Computed values

We ran r²SCAN+U on Ti2YLaO6 (Pmc21) and found that its magnetic moment per atom is 0.00 μB per atom.
When AgTiSc2N (P4/mmm) is calculated with r2SCAN, the magnetic moment per atom is 0.00 μB per atom.
We ran r2SCAN on GaPd14Cr (P4/mmm) and found that its magnetic moment per atom is 0.18 μB per atom.
We ran r²SCAN+rVV10 on Ru2Br5Cl (Amm2) and found that its magnetic moment per atom is 0.00 μB per atom.
When BaOsO3 (Pm-3m) is calculated with r2SCAN, the magnetic moment per atom is 0.00 μB per atom.
When ZrU2Li3S6 (C2/m) is calculated with r2SCAN, the magnetic moment per atom is 0.00 μB per atom.
When InMnYS3 (Cmcm) is calculated with r2SCAN, the magnetic moment per atom is 0.00 μB per atom.
We ran r2SCAN on CrCo3Mg2S8 (R-3m) and found that its magnetic moment per atom is 0.00 μB per atom.
When AuMnZr2 (P4/mmm) is calculated with r2SCAN, the magnetic moment per atom is 0.47 μB per atom.
We ran r2SCAN on PdV (P4/mmm) and found that its magnetic moment per atom is 0.00 μB per atom.
When Sr3SnN (P63/mmc) is calculated with r²SCAN+rVV10, the magnetic moment per atom is 0.12 μB per atom.
When BaAg2NpBr8 (P-1) is calculated with r²SCAN+U, the magnetic moment per atom is 0.25 μB per atom.
When GaMn8Ti3 (Cm) is calculated with r2SCAN, the magnetic moment per atom is 0.00 μB per atom.
We ran r2SCAN on La8Si5Bi (I-4) and found that its magnetic moment per atom is 0.00 μB per atom.
When ZnPtAsO6 (P-31c) is calculated with r2SCAN, the magnetic moment per atom is 0.11 μB per atom.
When CuAgBa4O6 (Cmcm) is calculated with r²SCAN+U, the magnetic moment per atom is 0.00 μB per atom.
We ran r²SCAN+U on CuPb3Ge5O14 (C2/c) and found that its magnetic moment per atom is 0.04 μB per atom.
We ran r²SCAN+rVV10 on VCoSe4 (Pmn21) and found that its magnetic moment per atom is 0.06 μB per atom.
We ran r2SCAN on Mn5CrMo2B2 (P4/mbm) and found that its magnetic moment per atom is 0.07 μB per atom.
We ran r2SCAN on In4Y5 (P63/mcm) and found that its magnetic moment per atom is 0.09 μB per atom.
We ran r²SCAN+U on NpInBr4 (C2/c) and found that its magnetic moment per atom is 0.00 μB per atom.
We ran r2SCAN on AlZn2Ti2 (Cmmm) and found that its magnetic moment per atom is 0.34 μB per atom.
We ran r2SCAN on GaPtLa4 (P21/m) and found that its magnetic moment per atom is 0.09 μB per atom.
When TlBiCuCl6 (C2) is calculated with r²SCAN+U+rVV10, the magnetic moment per atom is 0.00 μB per atom.